Computed values

Formula, Space group, Case, Functional, Remark, Result
Sr2(O2)F2, C2/m, holes, r2SCAN + spin-orbit coupling, -, 900 K Seebeck coefficient when doped to 1e+18 carriers per cubic centimeter 786 uV/K; 900 K Seebeck coefficient when doped to 1e+19 carriers per cubic centimeter 588 uV/K; 900 K Seebeck coefficient when doped to 1e+20 carriers per cubic centimeter 390 uV/K; 900 K Seebeck coefficient when doped to 1e+21 carriers per cubic centimeter 200 uV/K
Ag2CdO4, I41/a, holes, r2SCAN + spin-orbit coupling, "The undoped crystal's own electrons and holes change the coefficient by 10 μV/K or more up to 10¹⁹ per cm³ at 900 K, and the second set's often at heavier doping and lower temperature too. Those values, of which some even have their sign reversed, hang on the gap, and on giving electrons and holes the same relaxation time. r2SCAN usually makes a gap too narrow. HSE06 gives these bands a gap of 2.15 eV; The holes are so heavy that they may hop rather than move in bands, which the calculation assumes", 900 K Seebeck coefficient when doped to 1e+18 carriers per cubic centimeter -198 uV/K; 900 K Seebeck coefficient when doped to 1e+19 carriers per cubic centimeter 582 uV/K; 900 K Seebeck coefficient when doped to 1e+20 carriers per cubic centimeter 494 uV/K; 900 K Seebeck coefficient when doped to 1e+21 carriers per cubic centimeter 297 uV/K
BaSrS2, R-3m, electrons, HSE06 + spin-orbit coupling, -, 900 K Seebeck coefficient when doped to 1e+18 carriers per cubic centimeter -641 uV/K; 900 K Seebeck coefficient when doped to 1e+19 carriers per cubic centimeter -443 uV/K; 900 K Seebeck coefficient when doped to 1e+20 carriers per cubic centimeter -250 uV/K; 900 K Seebeck coefficient when doped to 1e+21 carriers per cubic centimeter -91 uV/K
MgCd4O5, I-4, holes, HSE06 + spin-orbit coupling, -, 900 K Seebeck coefficient when doped to 1e+18 carriers per cubic centimeter 831 uV/K; 900 K Seebeck coefficient when doped to 1e+19 carriers per cubic centimeter 633 uV/K; 900 K Seebeck coefficient when doped to 1e+20 carriers per cubic centimeter 435 uV/K; 900 K Seebeck coefficient when doped to 1e+21 carriers per cubic centimeter 240 uV/K
Li6UO6, R-3m, electrons, HSE06 + spin-orbit coupling, "The electrons are so heavy that they may hop rather than move in bands, which the calculation assumes", 900 K Seebeck coefficient when doped to 1e+18 carriers per cubic centimeter -816 uV/K; 900 K Seebeck coefficient when doped to 1e+19 carriers per cubic centimeter -619 uV/K; 900 K Seebeck coefficient when doped to 1e+20 carriers per cubic centimeter -420 uV/K; 900 K Seebeck coefficient when doped to 1e+21 carriers per cubic centimeter -216 uV/K
BaAl2Si2, I4/mmm, holes, HSE06 + spin-orbit coupling, -, 900 K Seebeck coefficient when doped to 1e+18 carriers per cubic centimeter 7 uV/K; 900 K Seebeck coefficient when doped to 1e+19 carriers per cubic centimeter 7 uV/K; 900 K Seebeck coefficient when doped to 1e+20 carriers per cubic centimeter 7 uV/K; 900 K Seebeck coefficient when doped to 1e+21 carriers per cubic centimeter 10 uV/K
Ag2InBS4, I-4, electrons, r2SCAN + spin-orbit coupling, -, 900 K Seebeck coefficient when doped to 1e+18 carriers per cubic centimeter -439 uV/K; 900 K Seebeck coefficient when doped to 1e+19 carriers per cubic centimeter -247 uV/K; 900 K Seebeck coefficient when doped to 1e+20 carriers per cubic centimeter -95 uV/K
MgTa2O6, P321, holes, r2SCAN + spin-orbit coupling, -, 900 K Seebeck coefficient when doped to 1e+18 carriers per cubic centimeter 863 uV/K; 900 K Seebeck coefficient when doped to 1e+19 carriers per cubic centimeter 664 uV/K; 900 K Seebeck coefficient when doped to 1e+20 carriers per cubic centimeter 466 uV/K; 900 K Seebeck coefficient when doped to 1e+21 carriers per cubic centimeter 266 uV/K
pyrochlore Lu2Ge2O7, -, holes, r2SCAN + spin-orbit coupling, -, 900 K Seebeck coefficient when doped to 1e+18 carriers per cubic centimeter 847 uV/K; 900 K Seebeck coefficient when doped to 1e+19 carriers per cubic centimeter 648 uV/K; 900 K Seebeck coefficient when doped to 1e+20 carriers per cubic centimeter 450 uV/K; 900 K Seebeck coefficient when doped to 1e+21 carriers per cubic centimeter 250 uV/K
HfGa2, I41/amd, holes, r2SCAN + spin-orbit coupling, "The undoped crystal's own electrons and holes change the coefficient by 10 μV/K or more up to 10²¹ per cm³ at 300 K, up to 10²¹ at 600 K and up to 10²¹ at 900 K, and the second set's often at heavier doping and lower temperature too. Those values hang on the overlap, and on giving electrons and holes the same relaxation time. HSE06 gives these bands no gap", 900 K Seebeck coefficient when doped to 1e+18 carriers per cubic centimeter 12 uV/K; 900 K Seebeck coefficient when doped to 1e+19 carriers per cubic centimeter 12 uV/K; 900 K Seebeck coefficient when doped to 1e+20 carriers per cubic centimeter 12 uV/K; 900 K Seebeck coefficient when doped to 1e+21 carriers per cubic centimeter 10 uV/K
TmMgSn, I4/mmm, holes, r2SCAN + spin-orbit coupling, "The undoped crystal's own electrons and holes change the coefficient by 10 μV/K or more up to 10²⁰ per cm³ at 300 K, up to 10²¹ at 600 K and up to 10²¹ at 900 K, and the second set's often at heavier doping and lower temperature too. Those values hang on the overlap, and on giving electrons and holes the same relaxation time. r2SCAN can close a real gap. In the DFT code and without spin-orbit coupling, HSE06 gives these bands no gap", 900 K Seebeck coefficient when doped to 1e+18 carriers per cubic centimeter 3 uV/K; 900 K Seebeck coefficient when doped to 1e+19 carriers per cubic centimeter 3 uV/K; 900 K Seebeck coefficient when doped to 1e+20 carriers per cubic centimeter 4 uV/K; 900 K Seebeck coefficient when doped to 1e+21 carriers per cubic centimeter 7 uV/K
CsNdS2, R-3m, holes, HSE06, -, 900 K Seebeck coefficient when doped to 1e+18 carriers per cubic centimeter 782 uV/K; 900 K Seebeck coefficient when doped to 1e+19 carriers per cubic centimeter 584 uV/K; 900 K Seebeck coefficient when doped to 1e+20 carriers per cubic centimeter 388 uV/K; 900 K Seebeck coefficient when doped to 1e+21 carriers per cubic centimeter 207 uV/K
SrZnHf2N4, Cmcm, electrons, r2SCAN + spin-orbit coupling, "The undoped crystal's own electrons and holes change the coefficient by 10 μV/K or more up to 10¹⁸ per cm³ at 900 K, and the second set's often at heavier doping and lower temperature too. Those values hang on the gap, and on giving electrons and holes the same relaxation time. r2SCAN usually makes a gap too narrow. HSE06 gives these bands a gap of 1.57 eV", 900 K Seebeck coefficient when doped to 1e+18 carriers per cubic centimeter -549 uV/K; 900 K Seebeck coefficient when doped to 1e+19 carriers per cubic centimeter -393 uV/K; 900 K Seebeck coefficient when doped to 1e+20 carriers per cubic centimeter -205 uV/K; 900 K Seebeck coefficient when doped to 1e+21 carriers per cubic centimeter -69 uV/K
ZnSiSb2, I-42d, electrons, HSE06 + spin-orbit coupling, -, 900 K Seebeck coefficient when doped to 1e+18 carriers per cubic centimeter -666 uV/K; 900 K Seebeck coefficient when doped to 1e+19 carriers per cubic centimeter -489 uV/K; 900 K Seebeck coefficient when doped to 1e+20 carriers per cubic centimeter -295 uV/K; 900 K Seebeck coefficient when doped to 1e+21 carriers per cubic centimeter -128 uV/K
Ag2CdSnS4, Pc, holes, r2SCAN + spin-orbit coupling, "The undoped crystal's own electrons and holes change the coefficient by 10 μV/K or more up to 10¹⁸ per cm³ at 900 K, and the second set's often at heavier doping and lower temperature too. Those values hang on the gap, and on giving electrons and holes the same relaxation time. r2SCAN usually makes a gap too narrow. HSE06 gives these bands a gap of 1.59 eV", 900 K Seebeck coefficient when doped to 1e+18 carriers per cubic centimeter 418 uV/K; 900 K Seebeck coefficient when doped to 1e+19 carriers per cubic centimeter 542 uV/K; 900 K Seebeck coefficient when doped to 1e+20 carriers per cubic centimeter 349 uV/K; 900 K Seebeck coefficient when doped to 1e+21 carriers per cubic centimeter 164 uV/K
Ca5Ga6O14, Cmc21, holes, HSE06 + spin-orbit coupling, -, 900 K Seebeck coefficient when doped to 1e+18 carriers per cubic centimeter 811 uV/K; 900 K Seebeck coefficient when doped to 1e+19 carriers per cubic centimeter 612 uV/K; 900 K Seebeck coefficient when doped to 1e+20 carriers per cubic centimeter 414 uV/K; 900 K Seebeck coefficient when doped to 1e+21 carriers per cubic centimeter 215 uV/K
Ag2HgGeTeS3, Cm, electrons, HSE06 + spin-orbit coupling, -, 900 K Seebeck coefficient when doped to 1e+18 carriers per cubic centimeter -372 uV/K; 900 K Seebeck coefficient when doped to 1e+19 carriers per cubic centimeter -214 uV/K; 900 K Seebeck coefficient when doped to 1e+20 carriers per cubic centimeter -90 uV/K
Ni2Sc2O7, Fd-3m, electrons, HSE06 + spin-orbit coupling, -, 900 K Seebeck coefficient when doped to 1e+18 carriers per cubic centimeter -692 uV/K; 900 K Seebeck coefficient when doped to 1e+19 carriers per cubic centimeter -494 uV/K; 900 K Seebeck coefficient when doped to 1e+20 carriers per cubic centimeter -299 uV/K; 900 K Seebeck coefficient when doped to 1e+21 carriers per cubic centimeter -129 uV/K
BaHgS2, Pmc21, holes, r2SCAN + spin-orbit coupling, -, 900 K Seebeck coefficient when doped to 1e+18 carriers per cubic centimeter 736 uV/K; 900 K Seebeck coefficient when doped to 1e+19 carriers per cubic centimeter 540 uV/K; 900 K Seebeck coefficient when doped to 1e+20 carriers per cubic centimeter 342 uV/K; 900 K Seebeck coefficient when doped to 1e+21 carriers per cubic centimeter 150 uV/K
ZnSeO3, Pnma, holes, r2SCAN + spin-orbit coupling, -, 900 K Seebeck coefficient when doped to 1e+18 carriers per cubic centimeter 837 uV/K; 900 K Seebeck coefficient when doped to 1e+19 carriers per cubic centimeter 639 uV/K; 900 K Seebeck coefficient when doped to 1e+20 carriers per cubic centimeter 441 uV/K; 900 K Seebeck coefficient when doped to 1e+21 carriers per cubic centimeter 247 uV/K
SbAsS3, Pnma, holes, HSE06 + spin-orbit coupling, -, 900 K Seebeck coefficient when doped to 1e+18 carriers per cubic centimeter 749 uV/K; 900 K Seebeck coefficient when doped to 1e+19 carriers per cubic centimeter 551 uV/K; 900 K Seebeck coefficient when doped to 1e+20 carriers per cubic centimeter 354 uV/K; 900 K Seebeck coefficient when doped to 1e+21 carriers per cubic centimeter 162 uV/K
LaV3O9, C2221, electrons, HSE06 + spin-orbit coupling, -, 900 K Seebeck coefficient when doped to 1e+18 carriers per cubic centimeter -784 uV/K; 900 K Seebeck coefficient when doped to 1e+19 carriers per cubic centimeter -586 uV/K; 900 K Seebeck coefficient when doped to 1e+20 carriers per cubic centimeter -388 uV/K; 900 K Seebeck coefficient when doped to 1e+21 carriers per cubic centimeter -192 uV/K
Mg4P6N12Te, I-43m, electrons, HSE06 + spin-orbit coupling, -, 900 K Seebeck coefficient when doped to 1e+18 carriers per cubic centimeter -636 uV/K; 900 K Seebeck coefficient when doped to 1e+19 carriers per cubic centimeter -440 uV/K; 900 K Seebeck coefficient when doped to 1e+20 carriers per cubic centimeter -258 uV/K; 900 K Seebeck coefficient when doped to 1e+21 carriers per cubic centimeter -122 uV/K
layered perovskite Ca2Nb2O7, P21, holes, r2SCAN + spin-orbit coupling, "The holes are so heavy that they may hop rather than move in bands, which the calculation assumes", 900 K Seebeck coefficient when doped to 1e+18 carriers per cubic centimeter 840 uV/K; 900 K Seebeck coefficient when doped to 1e+19 carriers per cubic centimeter 642 uV/K; 900 K Seebeck coefficient when doped to 1e+20 carriers per cubic centimeter 444 uV/K; 900 K Seebeck coefficient when doped to 1e+21 carriers per cubic centimeter 247 uV/K
BaPbSi2O6, Cmcm, holes, HSE06 + spin-orbit coupling, -, 900 K Seebeck coefficient when doped to 1e+18 carriers per cubic centimeter 824 uV/K; 900 K Seebeck coefficient when doped to 1e+19 carriers per cubic centimeter 626 uV/K; 900 K Seebeck coefficient when doped to 1e+20 carriers per cubic centimeter 427 uV/K; 900 K Seebeck coefficient when doped to 1e+21 carriers per cubic centimeter 228 uV/K
Ag2W2O7, P-1, electrons, r2SCAN + spin-orbit coupling, -, 900 K Seebeck coefficient when doped to 1e+18 carriers per cubic centimeter -732 uV/K; 900 K Seebeck coefficient when doped to 1e+19 carriers per cubic centimeter -534 uV/K; 900 K Seebeck coefficient when doped to 1e+20 carriers per cubic centimeter -336 uV/K; 900 K Seebeck coefficient when doped to 1e+21 carriers per cubic centimeter -136 uV/K
Rb2PdC2, P-3m1, electrons, HSE06 + spin-orbit coupling, -, 900 K Seebeck coefficient when doped to 1e+18 carriers per cubic centimeter -657 uV/K; 900 K Seebeck coefficient when doped to 1e+19 carriers per cubic centimeter -459 uV/K; 900 K Seebeck coefficient when doped to 1e+20 carriers per cubic centimeter -265 uV/K; 900 K Seebeck coefficient when doped to 1e+21 carriers per cubic centimeter -96 uV/K
Ba3GeO5, P-43m, electrons, r2SCAN + spin-orbit coupling, -, 900 K Seebeck coefficient when doped to 1e+18 carriers per cubic centimeter -525 uV/K; 900 K Seebeck coefficient when doped to 1e+19 carriers per cubic centimeter -328 uV/K; 900 K Seebeck coefficient when doped to 1e+20 carriers per cubic centimeter -148 uV/K
K2PdBr4, P4/mmm, electrons, HSE06 + spin-orbit coupling, -, 900 K Seebeck coefficient when doped to 1e+18 carriers per cubic centimeter -660 uV/K; 900 K Seebeck coefficient when doped to 1e+19 carriers per cubic centimeter -462 uV/K; 900 K Seebeck coefficient when doped to 1e+20 carriers per cubic centimeter -268 uV/K; 900 K Seebeck coefficient when doped to 1e+21 carriers per cubic centimeter -93 uV/K
Ba2MgF6, I4/mmm, electrons, r2SCAN + spin-orbit coupling, -, 900 K Seebeck coefficient when doped to 1e+18 carriers per cubic centimeter -594 uV/K; 900 K Seebeck coefficient when doped to 1e+19 carriers per cubic centimeter -396 uV/K; 900 K Seebeck coefficient when doped to 1e+20 carriers per cubic centimeter -208 uV/K; 900 K Seebeck coefficient when doped to 1e+21 carriers per cubic centimeter -79 uV/K
SrZn2O3, Immm, holes, HSE06 + spin-orbit coupling, -, 900 K Seebeck coefficient when doped to 1e+18 carriers per cubic centimeter 762 uV/K; 900 K Seebeck coefficient when doped to 1e+19 carriers per cubic centimeter 564 uV/K; 900 K Seebeck coefficient when doped to 1e+20 carriers per cubic centimeter 366 uV/K; 900 K Seebeck coefficient when doped to 1e+21 carriers per cubic centimeter 172 uV/K
SrGaNbO5, C2/c, electrons, HSE06 + spin-orbit coupling, -, 900 K Seebeck coefficient when doped to 1e+18 carriers per cubic centimeter -745 uV/K; 900 K Seebeck coefficient when doped to 1e+19 carriers per cubic centimeter -547 uV/K; 900 K Seebeck coefficient when doped to 1e+20 carriers per cubic centimeter -354 uV/K; 900 K Seebeck coefficient when doped to 1e+21 carriers per cubic centimeter -185 uV/K